First-principles data

1. ordered Rb₀.₂₅Li₁.₇₅O in P-43m, no. 215: r2SCAN+rVV10 calculated energy band gap 4.03 eV
2. Ca₂PbSn₃Te₆ in C2, no. 5: HSEsol calculated energy band gap 1.06 eV
3. CuHg2GaTe2S2 in P1: TPSSh calculated energy band gap 0.48 eV
4. Ag₄Au₄BaCa₂Sr in C2/m, no. 12: vdW-DF-cx (remark: doubtful: it includes the strain energy of another functional's geometry) ΔE_mix vs. P-3m1 BaCaAu₂Ag₂ and P-3m1 SrCaAu₂Ag₂ 2.773 meV per atom